Calculations on a (11-20)-oriented rhombohedral ordered InP<sub>0.5</sub>As<sub>0.5</sub> surface in R3m, No. 160 (8.6 Å slab) with LDA yield an ionisation energy of 5.2 eV.

With BLYP+D3, we obtain for a sheet of SnSSe in P3m1 (3 layers) (remark: doubtful) an ionisation energy of 5.8 eV.